Calculated properties

crystal  space group  system  experimental value  method  remark  result
rhombohedral I2 Rb1 Tl1  R3m  -  -  PBEsol  -  Debye temperature from elastic constants 97.67 K
monoclinic Co2 Ir1 Ni3 W2  Pm  -  -  MACE-MPA-0 (machine-learned potential)  -  formation enthalpy -0.13 eV/atom
Si2CN4  Aea2  Mn substituting for Si, 12.5% Mn  -  PBEsol+U+SOC  -  net spin magnetic moment per cell 2.999 μB; largest on-site spin moment 3.104 μB; largest magnitude of the atomic orbital moment μ_L 0.034 μB
Ti2MoAlC2  P63mc  neutral Al vacancy, 48-atom cell  -  r2SCAN  -  average DOS within approximately ±0.4 eV of the Fermi level 0.411 states/eV per atom
Al4 Co1 Rh5  -  (110)-oriented film, roughly 8 Å in thickness, outermost Al sites occupied by Ga  -  PBEsol  -  average DOS within approximately ±0.2 eV of the Fermi level 0.712 states/eV per atom; degree of spin polarisation around E_F -26.41 %; largest on-site spin moment 2.071 μB
tetragonal Au2 Sc1 Y2  P4/mbm  (101) slab, 11.8 Å thin film  -  PBEsol  -  average DOS within approximately ±0.2 eV of the Fermi level 1.270 states/eV per atom
orthorhombic Mo1 Se8 V1 W2  Pmm2  neutral selenium-site vacancy (v_Se) (site 4 of 4), 24-atom host supercell  -  v2-sregTM  -  degree of spin polarisation around E_F 9.04 %; net spin magnetic moment per cell 1.8 μB; largest on-site spin moment 0.792 μB
orthorhombic Rb1 Sb1  P2₁2₁2₁  (001) slab, 12.7 Å thin film  bulk Rb1 Sb1 (P212121): band gap = 0.88 eV  HSE06  -  computed lowest direct band-gap energy E_dir 1.325 eV
orthorhombic Ag1 Au1 Rh1 Y1  Pmmm  mercury incorporated on the gold sublattice (HgAu), substitution level 1/8  -  mTASK  doubtful  average DOS within approximately ±0.4 eV of the Fermi level 0.265 states/eV per atom
Mn8Co4Si3Ge  P-43m  -  -  PET-OMat-S (machine-learned potential)  -  volume 11.3 Å³ per atom
tetragonal Al1 Mg1 Pt2  I4/mmm  (100) slab, 8.2 Å thin film  -  LDA  -  average DOS within approximately ±0.2 eV of the Fermi level 0.376 states/eV per atom
TiTa2Mo5  I4/mmm  neutral Ti-on-Ta antisite, 32-atom cell  -  PBEsol  -  average DOS within approximately ±0.4 eV of the Fermi level 0.846 states/eV per atom